formula & symmetry & case & functional & remark & result \\
\hline
β-Si$_3$N$_4$(0001) surface terminated with 6.0 OH and 6.0 NH per nm² & - & band of the torsion of CH3 bonded to N (mixed with the skeletal bend at Hf bonded to three N and O; 3 modes per cell) at the reacting site after the step O-H* + Hf(NMe2)4 → O-Hf(NMe2)3* + HNMe2, 1.5 nm² per periodic cell & rev-vdW-DF2 & such values missed their lab check in r2SCAN+rVV10; the product may have lower forms; less sure, as it couples to atoms that were held & harmonic wavenumber (intensity-weighted mean) 311 cm-1 \\
cubic SrTiO$_3$ (Pm-3m) with a 3.7% Sb fraction on the Ti sublattice (6.2×10²⁰ cm⁻³) & - & without spin-orbit coupling, periodic arrangement of neutral dopant atoms, undoped bulk r2SCAN cell dimensions & LAK on r2SCAN geometries & not checked against measurements; forms that distort the whole host were lower & shift on doping of the lowest level into which the valence band edge splits -0.166 eV; spectral weight of the lowest level into which the valence band edge splits 13 %; shift on doping of the second-lowest level into which the valence band edge splits -0.029 eV; spectral weight of the second-lowest level into which the valence band edge splits 86 % \\
Ti$_2$AlN & P6$_3$/mmc & $\mathrm{Fe_{Ti}}$ center & PBEsol on r2SCAN geometries & - & magnetic moment of Fe 1.93 μB \\
diffusion of the pair of substitutional Cl and a vacancy on Ni sites along the Σ9 (221)[1-10] symmetric tilt grain boundary in CsCl-type NiAl & - & - & DFT-PBEsol & not checked against measurements; the defect's lowest form includes an antisite, and might come apart; a path might leave an antisite behind; a lower path may exist & migration barrier (along [1-10]) 2.33 eV; migration barrier (along [11-4]) 2.92 eV; migration barrier in the easiest direction minus the bulk's -0.46 eV; migration barrier in the easiest direction minus the bulk's, plus the segregation energy -1.87 eV \\